First-principles data

Q: What does PBEsol give for the (11-20) rhombohedral S1 Se1 Zn2 surface in R3m (t$_{film}$ = 5.8 Å)?
A: The surface formation energy is 0.5 J m-2.

Q: What does PBEsol give for the (11-20) rhombohedral In1 O4 Sc1 Zn1 surface in R3m (t$_{film}$ = 3.4 Å)?
A: The surface formation energy is 0.9 J m-2.

Task: estimate the PBEsol result for the (110) tetragonal Pb4 S1 Se3 surface in P4/mmm (t$_{film}$ = 6.0 Å).
Answer: surface formation energy 0.2 J m-2

Task: estimate the PBEsol result for the (010) orthorhombic Ge1 O4 Sn1 surface in Cmmm (t$_{film}$ = 9.8 Å).
Answer: surface formation energy 1.2 J m-2

Task: estimate the PET-OMAD-S (machine-learned potential) result for the (0001) hexagonal Pb2 W1 surface in P6$_2$22 (t$_{film}$ = 5.1 Å).
Answer: surface formation energy 0.6 J m-2

Task: estimate the rev-vdW-DF2 result for the (001) surface of Hf2TaC3 in Immm (14.5 Å film).
Answer: surface formation energy 3.8 J m-2

Q: What does PBE give for the (100) monoclinic In1 N2 Sc1 surface in C2/m (t$_{film}$ = 6.8 Å) (remark: doubtful: it includes the strain energy of another functional's geometry)?
A: The surface formation energy is 0.7 J m-2.

Task: estimate the PET-MAD-S 1.6 (machine-learned potential) result for the (100) monoclinic Mo5 Nb1 surface in P2/m (t$_{film}$ = 5.5 Å).
Answer: surface formation energy 3.2 J m-2

Task: estimate the PET-OMAD-S (machine-learned potential) result for the (010) orthorhombic Ge2 Mo1 Si4 W2 surface in Imm2 (t$_{film}$ = 19.6 Å).
Answer: surface formation energy 2.4 J m-2

Task: estimate the MACE-MPA-0 (machine-learned potential) result for the (100) tetragonal Cu1 P2 Sc1 surface in P4/nmm (t$_{film}$ = 3.6 Å).
Answer: surface formation energy 1.0 J m-2

Q: What does LDA give for the (100) tetragonal O4 Si1 Sn1 surface in P-42$_1$m (t$_{film}$ = 6.8 Å) (remark: doubtful: it includes the strain energy of another functional's geometry)?
A: The surface formation energy is 1.4 J m-2.

Q: What does PBEsol give for the (001) surface of cubic CsO4Cl in F-43m (4.0 Å film)?
A: The surface formation energy is 0.1 J m-2.

Task: estimate the r2SCAN result for the (11-20) surface of CdZn3O4 in P3m1 (6.6 Å film) (remark: doubtful: it includes the strain energy of another functional's geometry).
Answer: surface formation energy 1.0 J m-2

Q: What does PET-OMat-S (machine-learned potential) give for the (110) beta-LiPb surface (t$_{film}$ = 17.6 Å)?
A: The surface formation energy is 0.4 J m-2.

Task: estimate the PBE result for the (001) surface of rock-salt HfN in Fm-3m (4.5 Å film).
Answer: surface formation energy 1.5 J m-2

Q: What does PBE give for the (001) monoclinic Fe2 Ni1 Pt3 surface in P2/m (t$_{film}$ = 19.8 Å)?
A: The surface formation energy is 1.8 J m-2.

Task: estimate the r2SCAN result for the (11-20) surface of CdZnSeTe in R3m (6.5 Å film).
Answer: surface formation energy 0.4 J m-2

Q: What does r2SCAN give for the (010) monoclinic Bi1 Ge2 Sb1 Te5 surface in Cm (t$_{film}$ = 12.1 Å) (remark: doubtful: it includes the strain energy of another functional's geometry)?
A: The surface formation energy is 0.1 J m-2.

Task: estimate the PBEsol result for the (001) surface of Na3SbS4 in I-43m (17.8 Å film).
Answer: surface formation energy 0.3 J m-2

Task: estimate the PET-MAD-S 1.6 (machine-learned potential) result for the (010) monoclinic C1 Ge3 Si4 surface in Cm (t$_{film}$ = 7.3 Å).
Answer: surface formation energy 1.1 J m-2

Q: What does PET-MAD-S 1.6 (machine-learned potential) give for the (110) surface of rock-salt ZrN in Fm-3m (6.4 Å film)?
A: The surface formation energy is 2.8 J m-2.

Task: estimate the PBE+D4 result for the (100) tetragonal Al1 As5 Ga4 surface in I-4 (t$_{film}$ = 9.0 Å) (remark: doubtful: it includes the strain energy of another functional's geometry).
Answer: surface formation energy 1.1 J m-2

Q: What does PBEsol give for the (010) monoclinic C1 N1 Ti2 surface in C2/m (t$_{film}$ = 4.5 Å)?
A: The surface formation energy is 3.6 J m-2.

Q: What does PBEsol give for the (10-10) trigonal Mn2 Ni1 O3 surface in P-3m1 (t$_{film}$ = 8.0 Å) (remark: doubtful)?
A: The surface formation energy is 0.7 J m-2.

Q: What does PET-OMat-S (machine-learned potential) give for the (001) orthorhombic B1 Ta2 surface in Pbcn (t$_{film}$ = 5.6 Å)?
A: The surface formation energy is 2.5 J m-2.

Q: What does PBE give for the (110) tetragonal C2 Hf1 Zr1 surface in P4/mmm (t$_{film}$ = 4.7 Å)?
A: The surface formation energy is 1.7 J m-2.

Task: estimate the PBEsol result for the (11-20) WC-type MoP surface (t$_{film}$ = 9.7 Å) (remark: doubtful: it includes the strain energy of another functional's geometry).
Answer: surface formation energy 2.7 J m-2

Q: What does LDA give for the (10-10) alpha-GaN surface (t$_{film}$ = 8.3 Å) (remark: doubtful: it includes the strain energy of another functional's geometry)?
A: The surface formation energy is 1.9 J m-2.

Q: What does SevenNet-0 (machine-learned potential) give for the (110) cubic Al1 Cu2 Ni1 surface in F-43m (t$_{film}$ = 6.0 Å)?
A: The surface formation energy is 1.4 J m-2.

Q: What does PBEsol give for the (11-20) surface of HgSnN2 in P3m1 (3.5 Å film)?
A: The surface formation energy is 0.6 J m-2.

Q: What does PET-OMat-S (machine-learned potential) give for the (100) tetragonal Co2 Hf1 Si2 surface in I4/mmm (t$_{film}$ = 3.7 Å)?
A: The surface formation energy is 2.3 J m-2.

Q: What does LDA give for the (010) monoclinic Nb1 O5 V1 surface in Cm (t$_{film}$ = 3.7 Å) (remark: doubtful: it includes the strain energy of another functional's geometry)?
A: The surface formation energy is 0.7 J m-2.